compound	space group	case	functional	remark	result
the reaction Ir(EtCp)(chd)* → Ir(cyclo[CH2CHCHCHCHCH])(EtCp)* + H* on Ir(111) precovered with 5.6 CO per nm²	-	1.61 nm² cell, chd: 1,3-cyclohexadiene	harmonic transition-state theory on optB88-vdW//rev-vdW-DF2	the same calculation in rev-vdW-DF2 missed its lab check on clean surfaces' barriers; may be too fast, as any rise to the separated fragments isn't counted	log10(kf/s⁻¹) at 200 °C 6.4; log10(kf/s⁻¹) at 300 °C 7.5; log10(kf/s⁻¹) at 400 °C 8.2
capture of a free electron by vapor-phase Fe(CO)5 with dissociation to Fe(CO)4⁻ + CO	-	-	CCSD(T)//ωB97X-D3(BJ)	not checked against measurements; some of this molecule's thresholds have a large triples correction; spin-contaminated	thermochemical threshold at 0 K -0.51 eV
reaction SiCl3N(C(CH3)(NCH3))(CH3)* → Me-amd* + SiCl3* on Sc/Si-terminated ScSi(010) (axes c < a < b)	-	Me-amd: N,N'-dimethylacetamidinate	harmonic transition-state theory on rev-vdW-DF2	this method missed its lab check on barriers; only an estimate, as no saddle converged; a reactant or product has no intact minimum	log10(k_rev/s⁻¹) at 300 °C, per site at unit coverages -9.2
hydrogen adatom on bromine-precovered molybdenum (321) (6.3 × 10¹⁴ Br atoms/cm²)	-	simulation cell of 1.11 nm² in the surface plane	optB88-vdW//rev-vdW-DF2	the same calculation in rev-vdW-DF2 missed its lab check on clean surfaces	formation energy E_f with respect to gaseous H2 -0.61 eV; adsorption energy difference from the bare surface (positive if weaker) 0.15 eV
4H-SiC	P63mc	B on Si's site next to C on Si's site, 4H polytype, charge 0, spin 1/2, on the quasi-cubic site of Si and the quasi-cubic site of Si, about C1 symmetry, nucleus: Si with 4 C at 1.87 to 1.90 Å, 1.9 Å from the atom with the most spin	r2SCAN on HSE06 geometries	the isotropic part lacks core polarization	isotropic ²⁹Si hyperfine parameter A_iso 33.1 MHz; ²⁹Si anisotropic hyperfine parameter b (with A∥ = a + 2b) 0.64 MHz
a-SiO2 surface with OH coverage of 4.1 nm⁻²	-	etch step (*O)3SiF + HF(g) + iPrOH(g) → (*O)2SiF2 + *OH + CH3(CH(CH3)(OH))(g) (HF breaking the Si-O back bond, with iPrOH as the proton's relay), Si site, starting coordination 1 F (1.58 Å) + 3 O (1.60, 1.61, 1.63 Å), rupture of the 1.61 Å bond, lateral cell area 1.45 nm²	HSE06-D3(BJ)//r2SCAN+rVV10 with a ωB97M-V cluster correction	not checked against measurements; one patch of a glass that a learned potential made; one site of one small amorphous model; the reference surface relaxed to a lower form; the surface is metastable, as it has a lower form	ΔE_ads of the co-adsorbed reactant pair (negative if favorable) -1.43 eV
Ga2O3 (amorphous)	-	O atom (bonded to 3 Ga; 3.69 Å from the defect) at interstitial H (charge +1; as a hydroxyl; nearest metals Ga at 2.4 Å, Ga at 2.5 Å, Ga at 2.5 Å, Ga at 2.6 Å and Ga at 3.0 Å)	HSE06 on r2SCAN geometries	such values missed their lab check; a learned potential made the glass	¹⁷O NMR quadrupolar coupling parameter C_Q 6.02 MHz
zinc-blende ZnS	F-43m	S on Zn's site, charge +2, Cs symmetry	r²SCAN	the structure may be metastable in r2SCAN; the ground state's spin is unsure; the defect has a further local mode, which wasn't calculated	d(S–S) (shortest at the defect, 64-site supercell, one k-point) 1.983 Å; total spin magnetic moment 0 μ_B
interstitial H in amorphous In-Ti oxide (In:Ti = 5:1)	-	mean over samples	HSE06	a learned potential made the glass; not checked against measurements; the RPA puts such levels lower in energy; single trapped electrons weren't searched, and may be lower in hybrids	Ec − E(+1/-1) between the ground-state sites of the two charge states (q = -1: hydride only) -0.90 eV; thermodynamic (+1/-1) level measured downwards from the conduction band minimum, with the site optimized separately for each charge state -0.50 eV
uncovered (111) face of aluminum	-	F atom (bonded to W, and to Al of the surface; one of 3 alike) of intact adsorbed WF6, adsorption density 0.91 nm⁻²	r2SCAN+rVV10	partly dissociated, with a bond stretched by over 18%; at best metastable, as a reacted form is lower	F–W bond length 2.21 Å; fluorine–aluminum bond distance to the surface 1.81 Å; height z (z = 0 at the top heavy atom of the adsorbate-free surface) 2.0 Å
amorphous In-Ga-O with In:Ga = 1:5	-	O atom (bonded to 2 In and 1 Ga; 2.59 Å from the defect) at an O vacancy with two H 3.9 and 4.1 Å away (charge 0; as two H on metals; the missing O was bonded to 3 Ga; the metals nearest to the vacant site are Ga at 2.1 Å, Ga at 2.1 Å, Ga at 2.8 Å, Ga at 2.9 Å and Ga at 2.9 Å)	LAK on r2SCAN geometries	such values missed their lab check; a learned potential made the glass; includes a lasting rearrangement of the glass	¹⁷O NMR quadrupolar coupling parameter C_Q 4.72 MHz
solid Cu(C7H11N2)(C6H12) (C7H11N2 has SMILES CC([NH-])=CC1=NCCC1, C6H12 has SMILES C=CC(C)(C)C)	-	molecular P212121 phase with a 4-formula-unit primitive cell	r2SCAN+rVV10//rev-vdW-DF2	the same calculation in rev-vdW-DF2 missed its lab check on differences between like compounds	Δ_subH at 298 K 113.9 kJ/mol
SiBr4 + GeH3 → SiBr3 + GeH3Br (abstraction, gas phase)	-	-	r2SCAN-D4//ωB97X-D3(BJ)	-	enthalpy change from reactants to products at 298 K 10.8 kJ/mol
a-Al2O3/β-Ga2O3(-201)	-	Ga atom (bonded to 5 O at 1.83 to 2.17 Å; 3.6 Å from the defect's centre; 0.2 Å into the β-Ga2O3 from the interface) at interstitial H (charge +1; 0.5 Å into the amorphous Al2O3 from the interface) in a stack	HSE06 ΔSCF	atoms' shifts narrowly missed their lab check; one small model of the interface; the glass has partly ordered	shift in Ga 2p binding energy relative to the average Ga 2p line in pristine β-Ga2O3 0.57 eV
H3PO4 cleavage of the Si-O bond of Si(OH)3-OSi(CH3)3, a cluster model of a silylated oxide or low-k film, in water	-	with 3 extra explicit water molecules and 1 M etchant, via an associative route	PBE0-D3(BJ)/SMD//B3LYP-D4	this method missed its lab check; the change with temperature is unreliable	log10(k_Eyring/s⁻¹) per bond at 80 °C with 1 mol/L etchant 0.2; log10(k_Eyring/s⁻¹) per bond at 160 °C with 1 mol/L etchant 0.4
reaction in which H2O2 keeps its own O–O bond while splitting the Zr–O bond of Zr(OSiH3)2(OH)–OSiH3 (a cluster model of zirconium silicate) in water	-	extra explicit waters: 3, etchant: 1 M, path: new group binds to the metal first	r2SCAN-D4/SMD//B3LYP-D4	this method missed its lab check; the change with temperature is unreliable; the metal has fewer neighbors than in many solids, so may react far more easily than its film; the metal may hold too few waters; ωB97M-V's barriers on metals are below measured ones; forms with a further bridge, which can be much lower, were left out	log10(k_Eyring/s⁻¹) per bond at 80 °C with 1 mol/L etchant 8.6